[r2SCAN] Ca4Pd3Ga (space group No. 25): Pd–Ga nearest-neighbor distance = 2.53 Å, dNN(Pd–Pd) = 2.76 Å, Ca–Pd nearest-neighbor distance = 2.95 Å
[r2SCAN] BaTeO4 (space group P21/c): ∂Eg/∂p = 46.0 meV/GPa, calculated band gap volume deformation potential = -2.23 eV, calculated derivative of the smallest direct gap with respect to ln V = -2.23 eV, modulus of hydrostatic compression = 48.4 GPa
[r2SCAN] Sc4RuRh2Sn (space group No. 166): occupation n_5s per Sn atom = 1.4, Sn 5s-band center vs. EF (occupied states) = -8.13 eV, occupation n_5p per Sn atom = 3.2, Sn 5p-band center vs. EF (occupied states) = -2.99 eV
[r2SCAN] MgHfRh2 (space group No. 225): ε″ (interband, 3 eV) = 9.6, ε″ (interband, 5 eV) = 13
[r²SCAN+U] RbAgPuBr6 (space group P-31c): occupation n_4p per Rb atom = 6.0, occupied Rb 4p band centre relative to the VBM = -9.94 eV, occupation n_4d per Ag atom = 9.9, occupied Ag 4d band centre relative to the VBM = -1.88 eV, occupation n_6d per Pu atom = 2.2, occupation n_5f per Pu atom = 4.9
[r2SCAN] EuIr2GeSi (space group No. 107): μ_Eu = 6.72 μ_B
[r2SCAN] Sc3Ir2In3 (space group No. 189): compression modulus = 110 GPa
[r2SCAN] Fe2Rh3Cu (space group No. 164): μ_Cu = 0.09 μ_B
[r²SCAN+U] Ba2Mn3(SeO3)6 (space group No. 14): Se–O nearest-neighbor distance = 1.68 Å, Mn–O nearest-neighbor distance = 1.90 Å, Ba–O nearest-neighbor distance = 2.74 Å
[r2SCAN] YAg3F6 (space group R-3c): E above hull = 113 meV atom⁻¹, atomisation energy per atom = 4.18 eV/atom, ρ_calc = 5.43 g/cm^3
[r2SCAN] CeZnGeO (space group No. 129): Re εr at 633 nm wavelength = -4.3, imaginary part of the dielectric function at 633 nm = 14
[r²SCAN+rVV10] KSmSe2 (space group No. 166) (remark: 4f levels left out): ∂Eg/∂p = -53.5 meV/GPa, calculated band gap volume deformation potential = 2.15 eV, calculated derivative of the smallest direct gap with respect to ln V = 2.06 eV, modulus of hydrostatic compression = 40.1 GPa
[r2SCAN] Ba2Ru3O9(OH) (space group No. 19): mean Bader effective charge QB of Ba = 1.68 e, mean Bader effective charge QB of Ru = 2.12 e, mean Bader effective charge QB of O = -1.03 e, mean Bader effective charge QB of H = 0.57 e
[r²SCAN+rVV10] NbMo2Te4Se2 (space group No. 160): D(EF) = 0.26 per eV per atom
[r2SCAN] YZr2Rh2 (space group I4/mmm): intraband plasma frequency = 3.26 eV, root-mean-square Fermi velocity = 3.49 ×10⁵ m/s, product of resistivity and mean free path = 17.5 ×10⁻¹⁶ Ω m², smallest intraband plasma frequency = 3.12 eV, ωp,max = 3.52 eV, ρλ product along the best axis = 15.8 ×10⁻¹⁶ Ω m²
[r2SCAN] Ba8SnGe2 (space group C2/m): atomic volume = 44 Å³ per atom